Computed values

## In4SSe3Te2 (space group R3m, no. 160)
r²SCAN+D3(BJ) results
density of states within about 0.2 eV of the Fermi level: 0.161 states/eV per atom

## CaAg6Ge2 (space group P4/mmm), -2% biaxial strain in the (001) plane
DFT (PBEsol) results
density of states within about 0.2 eV of the Fermi level: 0.312 states/eV per atom
mean in-plane stress, positive in tension: -1.336 GPa

## Al5NiCo2 (space group I4mm, no. 107)
r2SCAN meta-GGA results
density of states within about 0.2 eV of the Fermi level: 0.510 states/eV per atom

## SnWS4 (space group Cm, no. 8)
HSE12+SOC results
density of states within about 0.2 eV of the Fermi level: 0.186 states/eV per atom

## Ga3ZnLa (space group I-4m2, no. 119), +5.4% shear strain between [100] and [001]
HSE06 hybrid DFT results
density of states within about 0.2 eV of the Fermi level: 0.176 states/eV per atom

## LaCaSe2 (space group P4/mmm, no. 123)
r²SCAN+SOC results
density of states within about 0.2 eV of the Fermi level: 0.348 states/eV per atom
mean Fermi velocity: 6.993 10⁵ m/s

## CoRh8 (space group I4/mmm, no. 139), at 2 GPa
DFT (PBEsol) results
density of states within about 0.2 eV of the Fermi level: 1.440 states/eV per atom
spin polarisation near the Fermi level: 10.90 %

## NiRuTiHf (space group P4mm, no. 99)
r2SCAN meta-GGA results
density of states within about 0.2 eV of the Fermi level: 0.789 states/eV per atom
mean Fermi velocity: 3.367 10⁵ m/s

## V4Ti3Nb2 (space group P-3m1, no. 164)
r²SCAN+SOC results
density of states within about 0.2 eV of the Fermi level: 1.186 states/eV per atom

## PbZn4Au5 (space group P4/mmm, no. 123), on the lattice of Au5Zn4Ge
vdW-DF-cx results
density of states within about 0.2 eV of the Fermi level: 0.256 states/eV per atom

## AuPt5P (space group P4/mmm, no. 123)
HSE06 hybrid DFT results
density of states within about 0.2 eV of the Fermi level: 0.469 states/eV per atom

## TaTi2C (space group P6_3/mmc, no. 194)
OFR2 results
density of states within about 0.2 eV of the Fermi level: 0.894 states/eV per atom

## V5MoFe4 (space group P4/mmm)
r2SCAN meta-GGA results
remark: doubtful
density of states within about 0.2 eV of the Fermi level: 0.711 states/eV per atom
spin polarisation near the Fermi level: 13.51 %
largest spin moment on one atom: 2.595 μB
orbital moment of the most magnetic element: 0.046 μB

## AgNi4Ir (space group P3m1, no. 156)
r2SCAN meta-GGA results
density of states within about 0.2 eV of the Fermi level: 0.880 states/eV per atom
spin polarisation near the Fermi level: -53.66 %
shear modulus (Hill average): 69.83 GPa
Young's modulus (Hill average): 186.6 GPa
elastic constant C11: 329.6 GPa
elastic constant C12: 159.4 GPa

## La4GeSi3 (space group Pmm2, no. 25), -0.75% biaxial strain in the (001) plane
r²SCAN+SOC results
density of states within about 0.2 eV of the Fermi level: 0.848 states/eV per atom

## Sn2AuNi3Sb (space group Cm, no. 8), +3% biaxial strain in the (001) plane, other dimensions held
r2SCAN meta-GGA results
density of states within about 0.2 eV of the Fermi level: 0.478 states/eV per atom
energy relative to the unstrained cell: 22.05 meV/atom
mean in-plane stress, positive in tension: 6.229 GPa